According to GGA-PBEsol, Mg3Sb2 (P-3m1) has an a of 4.555 angstrom, a c-axis lattice parameter of 7.182 angstrom, a calculated density of 4.071 g/cm³ and a nearest-neighbor distance averaged over all atoms of 2.877 angstrom. Experimentally, it has a = 4.568, c = 7.229 Å (α) and a density of 3.99 g/cm³ (hexagonal, 298 K).

At the r²SCAN level, PtHg2 (P4/mmm) (uniaxially strained by +3% along [110]) shows an a of 4.810 angstrom, a c-axis lattice parameter of 2.946 angstrom, a calculated density of 14.55 g/cm³, a nearest-neighbor distance averaged over all atoms of 2.820 angstrom, a shortest Pt nearest-neighbour distance of 2.820 angstrom and a longest Pt–neighbour distance in the first coordination sphere of 2.946 angstrom. Experiment gives unstrained PtHg2 (P4/mmm) a = 4.68, c = 2.91 Å. Experiment gives unstrained PtHg2 (PtHg2 type, tetragonal, P4/mmm) a density of 15.6 g/cm³ (calculated from lattice parameters).

According to GGA-PBEsol, ZrMoN2 (R-3m) (biaxially strained by +1.5% in the (0001) plane) has an a of 3.212 angstrom, a c-axis lattice parameter of 14.66 angstrom, a calculated density of 8.184 g/cm³, a nearest-neighbor distance averaged over all atoms of 2.215 angstrom, a shortest Mo nearest-neighbour distance of 2.210 angstrom and a longest Mo–neighbour distance in the first coordination sphere of 2.210 angstrom.

According to GGA-PBEsol, Sn3SiGe4 (P-43m) has an a of 5.970 angstrom, a calculated density of 5.267 g/cm³ and a nearest-neighbor distance averaged over all atoms of 2.519 angstrom.